First-principles data

- MnCo5 (P4/mmm), (101) surface plane, 4.7 Å thick film: PET-OMat-S (machine-learned potential) specific surface energy 2.48 J/m²
- YScAsSe (R3m): mBEEF D(E) averaged from about 0.4 eV below to about 0.4 eV above EF 0.457 states/eV per atom
- AgCu2In4 (Fmm2): r2SCAN+D4 calculated band gap Eg 0.00 eV
- MgZn7O8 (R3m), Ga incorporated on the Zn sublattice (site 1 of 7), on 1 of 21 sublattice sites: r²SCAN cell length a 3.228 Å, c-axis lattice parameter 63.09 Å, mean dopant–neighbour distance over the 4 closest atoms 1.881 Å, ΔV_atom/V_atom 0.487 %